## ordered Cs0.5Li0.5AgBr2 (I222, no. 23)
BLYP results
average volume per atom: 35 Å³/atom